Calculated properties

When a Br substitutional on Se (Br(Se)) (site 1 of 2) in Ir₄LaSe₈ in R-3m (1 in every 16 substituted) is calculated with DFT (r2SCAN), the substitution energy is -0.6 eV. When an As substitutional on Au (As(Au)) in Au₂Nb₃ in I4/mmm (1 in every 10 substituted) is calculated with DFT (r2SCAN), the substitution energy is 0.0 eV. When Ta substituting for Nb (site 2 of 2) in HfNb2Mo3N6 in P312 (1 in 6) is calculated with DFT-PBEsol, the substitution energy is 0.1 eV. We ran PET-OMat-S (machine-learned potential) on Co substituting for Au in CaYAuSeTe2 in Cmcm (1 in 6) and found that its substitution energy is 0.6 eV. We ran rSCAN on a Zr substitutional on Ir (Zr(Ir)) in rutile IrO₂ (1 in every 8 substituted) (remark: doubtful: it includes the strain energy of another functional's geometry) and found that its substitution energy is -7.3 eV. When a P substitutional on Se (P(Se)) (next to 3 Zr) in ZrHf₂Se₂Te₄ in P3m1 (1 in every 8 substituted) is calculated with r2SCAN+D3(BJ), the substitution energy is 1.6 eV. When Mo substituting for Zr (site 1 of 3) in Zr5NbC5 in C2/m (1 in 15) is calculated with hybrid DFT (HSE06), the substitution energy is 1.8 eV. When Mo substituting for Sn in chalcopyrite CdSnP2 in I-42d (1 in 8) is calculated with DFT-PBEsol (remark: doubtful), the substitution energy is 1.4 eV. We ran hybrid DFT (HSE06) on an Ir substitutional on Pt (Ir(Pt)) in Cr3Si-type PtTi₃ (1 in every 8 substituted) and found that its substitution energy is 0.3 eV. When a W substitutional on Mo (W(Mo)) in Ni₂Ru₂Mo in I4mm (1 in every 5 substituted) is calculated with r2SCAN-L (remark: doubtful: it includes the strain energy of another functional's geometry), the substitution energy is 0.1 eV. We ran DFT (r2SCAN) on a Cd substitutional on Ga (Cd(Ga)) (site 4 of 6) in Ga₆N₃P₂As in Pm (1 in every 12 substituted) and found that its substitution energy is 1.8 eV. When a Zn substitutional on Pd (Zn(Pd)) (site 3 of 4) in Pd₉Ti₂Ge in P4/mmm (1 in every 36 substituted) is calculated with DFT-PBEsol, the substitution energy is 0.2 eV. We ran mBEEF on an As substitutional on P (As(P)) (next to 4 Sc, 4 Ti and 1 Zr) in Ti₂ZrScP₂ in I4mm (1 in every 10 substituted) (remark: doubtful: it includes the strain energy of another functional's geometry) and found that its substitution energy is 0.4 eV. When an Al substitutional on As (Al(As)) (site 2 of 2) in Sc₈As₃Se₄ in C2/m (1 in every 6 substituted) is calculated with mBEEF (remark: doubtful: it includes the strain energy of another functional's geometry), the substitution energy is 2.9 eV. When a Cl substitutional on S (Cl(S)) (next to 1 Cu, 1 Hf and 2 Sc) in HfCuScS₄ in Imma (1 in every 16 substituted) is calculated with DFT (r2SCAN), the substitution energy is -0.1 eV. When a Ta substitutional on Ti (Ta(Ti)) (site 2 of 2) in GaTi₈C₄ in C2/m (1 in every 16 substituted) is calculated with r2SCAN-L (remark: doubtful: it includes the strain energy of another functional's geometry), the substitution energy is 0.2 eV.